Calculated properties

crystal & space group & system & functional & remark & result & measured \\
\hline
LaAu$_{10}$Ag$_2$ & #2 & neutral missing silver atom (VAg) (site 2 of 2), 26-atom cell, chemical potentials of the pure elements & r²SCAN & - & ΔE$_f$ 0.52 eV & - \\
NbPtS$_4$ & #164 & substitutional bromine on the sulfur site (BrS) (next to 3 Nb), 1/16 substitution & r2SCAN+D3(BJ) & - & energy of substitution -0.35 eV & - \\
GaAl$_4$As$_2$Sb$_3$ & #119 & - & LDA & - & conduction-band effective mass 0.18 m_e & - \\
brownmillerite-type Sr$_2$In$_2$O$_5$ & - & substitutional potassium on the strontium site (KSr), 12.5% K-doped & r²SCAN & doubtful: the moment doesn't fit the electron count, so bands are partly filled on this k-mesh & total spin magnetic moment of the cell 0.667 Bohr magnetons; maximum spin magnetic moment on a single atom 0.108 Bohr magnetons & - \\
Fe$_3$Al & #123 & substitutional cobalt on the iron site (CoFe) (next to 4 Al and 10 Fe), 1/24 substitution & GGA-PBEsol & - & average DOS within approximately ±0.4 eV of the Fermi level 1.090 states/eV per atom; spin polarization near the Fermi level -12.29 %; total spin magnetic moment of the cell 45.37 Bohr magnetons; maximum spin magnetic moment on a single atom 2.384 Bohr magnetons & - \\
Y$_8$ON$_5$ & #65 & - & GGA-PBEsol & doubtful: it relaxed to a cell whose proportions differ from the given one's by over 8% & average DOS within approximately ±0.4 eV of the Fermi level 0.399 states/eV per atom; energy relative to the composition-weighted average of Y$_4$N$_3$ and Y$_4$O$_3$ in their I4/mmm forms -11.25 meV/atom & - \\
Ra$_2$AsI & #166 & neutral iodine interstitial (I$_{\mathrm{i}}$), 28-site supercell & r²SCAN & - & largest displacement of a host atom 0.657 Å & - \\
ilmenite-type LiNbO$_3$ & - & substitutional lead on the niobium site (PbNb), 1/8 substitution & TASK & - & calculated largest energy gap near the Fermi level 3.401 eV; calculated energy separation between the highest filled and lowest empty states 0.000 eV & undoped LiNbO3 (R3c): optical gap 3.79 eV \\
InAl$_3$AsSb$_3$ & #8 & (010) surface, film thickness 4.3 Å & r2SCAN+SOC & doubtful: it includes the strain energy of another functional's geometry & E$_{surf}$ 0.48 J/m2 & - \\
AlB$_2$ & #191 & - & vdW-DF3-opt2 & - & average DOS within approximately ±0.2 eV of the Fermi level 0.127 states/eV per atom & - \\
NaCa$_3$Bi$_2$H & #71 & - & LDA & - & hole effective mass m$_h$* harmonically averaged over directions 0.347 m_e & - \\
Ni2GeO4 & Fd-3m & - & rSCAN & - & maximum spin magnetic moment on a single atom 1.654 Bohr magnetons & ordered moment 2.2 μB (cubic, for Ni, 4.2 K) \\
Al$_4$C$_3$ & #12 & - & r²SCAN & doubtful: a label or description may not fit the structure that was computed & lattice constant a 5.776 Å; cell parameter along the b axis 3.334 Å; lattice constant c 8.528 Å & - \\
CsCo$_3$O$_6$ & #12 & - & r²SCAN & - & lattice constant a 4.836 Å; cell parameter along the b axis 8.374 Å; lattice constant c 7.220 Å; mass per unit volume 4.726 g/cc; average nearest-neighbor distance ⟨d$_{NN}$⟩ 1.986 Å; conventional unit-cell parameter β 102.8 deg & - \\
BeHg$_3$S$_4$ & #121 & (100) surface, film thickness 8.4 Å & r2SCAN+D3(BJ) & - & E$_{surf}$ 0.73 J/m2 & - \\
Zr4CoGa & P4/mcc & - & PET-OMat-S (machine-learned potential) & - & lowest zone-center optical phonon frequency (negative if imaginary) 81.89 cm-1 & - \\
Mg3TaPd4 & P4/mmm & (110) surface, 4.1 Å film & GGA-PBEsol & doubtful & average DOS within approximately ±0.2 eV of the Fermi level 0.681 states/eV per atom & - \\
HgPF$_6$Br & #1 & two-dimensional crystal, 1-layer slab & HSE06+D3 & doubtful & hole effective mass m$_h$* harmonically averaged over directions 0.846 m_e & - \\
ordered GeSe$_{0.5}$Te$_{0.5}$ & #8 & (010) surface, film thickness 6.1 Å & HSE & - & average nearest-neighbor distance ⟨d$_{NN}$⟩ 2.541 Å; z$_{max}$ − z$_{min}$ of the slab's atomic positions 4.124 Å; shortest nearest-neighbor distance 2.315 Å & - \\
Na2Cu3Ge4O12 & P-1 & Sb substituting for Ge (5-fold site), 1 in 8 & HSE03 & not the ground state; doubtful: the cells may differ in a second way, such as a distortion that only some of them made, so their differences needn't come from the stated change & calculated largest energy gap near the Fermi level 0.979 eV; calculated energy separation between the highest filled and lowest empty states 0.351 eV & - \\
LaPtRhGe$_2$ & #129 & - & BEEF-vdW & - & average DOS within approximately ±0.2 eV of the Fermi level 0.478 states/eV per atom & - \\
RhPd5 & P4/mmm & (101) surface, 8.0 Å film & HSE & - & average DOS within approximately ±0.2 eV of the Fermi level 1.025 states/eV per atom & - \\
theta-Al$_2$O$_3$ & - & substitutional rhenium on the aluminum site (ReAl) (4-fold site), 1/12 substitution & PBEsol0 & - & calculated largest energy gap near the Fermi level 3.568 eV; calculated energy separation between the highest filled and lowest empty states 3.568 eV; total spin magnetic moment of the cell 2 Bohr magnetons; maximum spin magnetic moment on a single atom 1.767 Bohr magnetons & undoped Al2O3 (θ, C2/m): band gap 7.4 eV \\
SrCaSb & #139 & - & r2SCAN+D3(BJ)+SOC & doubtful: it includes the strain energy of another functional's geometry & enthalpy of formation -1.14 eV/atom & - \\